First-principles data

Compound  Method  Remark  Ruthenium-carbon distance in the activated complex (bond being broken) [Å]  Transition-state imaginary-mode wavenumber with immobile slab atoms, sign dropped [cm⁻¹]  q_ads(TS), net Bader charge [e]  ZPE correction to the forward barrier [eV]
reaction Ru(C2H5)Cp(CO)* → Ru(C2H5)(CO)* + (Cp)* on Ru(10-15)  rev-vdW-DF2  the barrier may be too low, as DFT didn't follow the whole path; the barrier may be far too high, as the path may not begin at the reactant's lowest pose  2.65  58  -0.63  0.00